Computed values

Within WC, the (001) facet of intermetallic MnFe2 [Fmmm, #69] (6.0 Å film) is found to have a magnetic moment of 1.68 μB/atom.
Within DFT (PBEsol), the (100) facet of intermetallic HfCo2Ga5 [I4/mmm, #139] (5.9 Å film) is found to have a magnetic moment of 0.13 μB/atom.
Within HISS, the cobalt boride Co2B [I4/mmm, #139] is found to have a magnetic moment of 1.38 μB/atom. In experiments on Co2B (I4/mcm), the saturation moment per atom is 0.507 μB (printed per 3d atom).
The (101) facet of intermetallic Nb5Cr4Al [P4/mmm, #123] (12.2 Å film) was studied in HISS, where its magnetic moment equals 0.50 μB/atom.
A free-standing 2D crystal of CrSCl [P3m1, #156] (2 layers) was studied in r2SCAN+rVV10, where its magnetic moment equals 1.00 μB/atom.
Within AM05, the (001) facet of potassium nickel chloride K2NiCl4 [I4/mmm, #139] (15.0 Å film) is found to have a magnetic moment of 0.04 μB/atom.
intermetallic Mn2Co3Al [Cmmm, #65] was studied in HSE06 hybrid DFT, where its magnetic moment equals 1.72 μB/atom.
Within DFT (PBEsol), intermetallic VGa4 [Im-3m, #229] is found to have a magnetic moment of 0.09 μB/atom.
Within HSE06 hybrid DFT, the (10-10) facet of francium manganese bromide FrMnBr3 [P63/mmc, #194] (6.6 Å film) (remark: not the ground state) is found to have a magnetic moment of 1.00 μB/atom.
A (11-20) thin film of potassium iridium fluoride KIrF6 (about 8 Å thick (on the ordered crystal's own axes)) was studied in r2SCAN meta-GGA, where its magnetic moment equals 0.25 μB/atom.
Within DFT (PBEsol), the (110) facet of Heusler InCu2Gd (9.3 Å film) is found to have a magnetic moment of 1.80 μB/atom.
The (110) facet of intermetallic CoPt4Ni [P4/mmm, #123] (5.7 Å film) was studied in HSE06 hybrid DFT (remark: doubtful: the cells may be in different spin or electronic states, so their differences needn't come from the stated change), where its magnetic moment equals 0.91 μB/atom.